Simulation summary

Calculations on orthorhombic CaBiMn₂O₆ in Pmn2₁, orthorhombic with r2SCAN+U yield a total DOS at the Fermi energy calculated with SOC of 0.16 per eV per atom.
Calculations on tetragonal Zr₅Co₂Bi in I4/mcm, tetragonal with r²SCAN yield a total DOS at the Fermi energy calculated with SOC of 0.98 per eV per atom.
With r²SCAN, we obtain for rhombohedral Ba₂Mn₂PuN₆ in R3̄m, rhombohedral a total DOS at the Fermi energy calculated with SOC of 0.17 per eV per atom.
Calculations on tetragonal VWRh₆ in P4/mmm, tetragonal with r²SCAN yield a total DOS at the Fermi energy calculated with SOC of 0.58 per eV per atom and an atomization energy per atom with SOC of 5.80 eV atom⁻¹.
With r2SCAN+rVV10, we obtain for monoclinic Y₆SnAs₂Se₃ in C2/m, monoclinic a total DOS at the Fermi energy calculated with SOC of 0.30 per eV per atom.
Calculations on monoclinic La₃Au₂Sn₄ in C2/m, monoclinic with r²SCAN yield a total DOS at the Fermi energy calculated with SOC of 0.59 per eV per atom.
Calculations on V2WCo9 in R3m with r²SCAN yield a total DOS at the Fermi energy calculated with SOC of 0.59 per eV per atom and an atomization energy per atom with SOC of 4.86 eV atom⁻¹.
With r²SCAN, we obtain for VPdPt2 in P4/mmm a total DOS at the Fermi energy calculated with SOC of 0.97 per eV per atom.
Calculations on monoclinic AuSn₃As in C2/m, monoclinic with r2SCAN+rVV10 yield a total DOS at the Fermi energy calculated with SOC of 0.36 per eV per atom.
With r²SCAN, we obtain for tetragonal Ca₄Sn₂N in I4₁/amd, tetragonal a total DOS at the Fermi energy calculated with SOC of 0.49 per eV per atom.
Calculations on orthorhombic Hf₂Ir₅Pt in Pbam, orthorhombic with r²SCAN yield a total DOS at the Fermi energy calculated with SOC of 0.52 per eV per atom and an atomization energy per atom with SOC of 7.04 eV atom⁻¹.
Calculations on ScMgPt5Si2 in P4/mmm with r²SCAN yield a total DOS at the Fermi energy calculated with SOC of 0.44 per eV per atom and an atomization energy per atom with SOC of 5.42 eV atom⁻¹.
With r²SCAN, we obtain for tetragonal Y₂Sc₂Sn₂N in I4/mmm, tetragonal a total DOS at the Fermi energy calculated with SOC of 0.57 per eV per atom.
Calculations on WMo3 in Cmmm with r²SCAN yield a total DOS at the Fermi energy calculated with SOC of 0.51 per eV per atom.
Calculations on tetragonal Hf₄RhAl in I422, tetragonal with r²SCAN yield a total DOS at the Fermi energy calculated with SOC of 0.63 per eV per atom and an atomization energy per atom with SOC of 5.93 eV atom⁻¹.
With r²SCAN, we obtain for orthorhombic LaZn₂Sn₂ in Cmcm, orthorhombic a total DOS at the Fermi energy calculated with SOC of 0.31 per eV per atom.
With r²SCAN, we obtain for rhombohedral Sc₈SiTe₄Se₃ in R3̄m, rhombohedral a total DOS at the Fermi energy calculated with SOC of 0.51 per eV per atom.
With r2SCAN+rVV10, we obtain for Tl5AsTe in P21/m a total DOS at the Fermi energy calculated with SOC of 0.21 per eV per atom.
With r²SCAN, we obtain for tetragonal Pd₂Au₂Zn in I4/mmm, tetragonal a total DOS at the Fermi energy calculated with SOC of 0.26 per eV per atom.
Calculations on rhombohedral Y₃Pt₈Au in R3m, rhombohedral with r²SCAN yield a total DOS at the Fermi energy calculated with SOC of 0.55 per eV per atom.
Calculations on monoclinic Ac₄Rh₃ in C2/m, monoclinic with r²SCAN yield a total DOS at the Fermi energy calculated with SOC of 0.59 per eV per atom.
Calculations on C15 HfFe₂ in Fd3̄m, cubic with r²SCAN yield a total DOS at the Fermi energy calculated with SOC of 0.47 per eV per atom and an atomization energy per atom with SOC of 5.34 eV atom⁻¹.
Calculations on SrPt2InGe in P4/nmm with r²SCAN yield a total DOS at the Fermi energy calculated with SOC of 0.51 per eV per atom.
Calculations on tetragonal SrPdPtIn₂ in P4/nmm, tetragonal with r²SCAN yield a total DOS at the Fermi energy calculated with SOC of 0.47 per eV per atom.